| Crystal | Space group | Method | Density of states at the Fermi energy [per eV per atom] |
|---|---|---|---|
| Na2Cr2VTe6 | C2/m | r2SCAN+rVV10 | 0.27 |
| Mn2Pd5As | Pbam | DFT (r2SCAN) | 0.40 |